CaCuP [P6₃/mmc, No. 194]
functional: optB88-vdW
density of states within about 0.2 eV of the Fermi level: 0.136 states/eV per atom